First-principles data

| Compound | Space group | Case | Theory | Lowest ω_opt(Γ) (< 0 if imaginary) [cm⁻¹] |
|---|---|---|---|---|
| MgSc3Pt2 | P4/mmm | - | PET-OMat-S (machine-learned potential) | 62.11 |
| monoclinic Sc4GaSeS2 | P2/m | - | PBEsol | 109.5 |
| MgZnSe2 | Pmc21 | - | PET-OMAD-S (machine-learned potential) | 45.07 |
| trigonal KInBiH | P3m1 | - | rev-vdW-DF2 | 85.13 |
| CdBr2 | - | two-dimensional structure, in-plane uniaxial ε = +1%, ⊥ shortest lattice translation | LDA | 79.89 |
| ZrCo2As2 | P-3m1 | - | MACE-MPA-0 (machine-learned potential) | 101.6 |
| tetragonal TiTa4Re5 | P4/mmm | - | HSE06 | 53.81 |
| cubic Cd2Pb | Fm-3m | using the Mg2Pb cell parameters | LDA | 87.80 |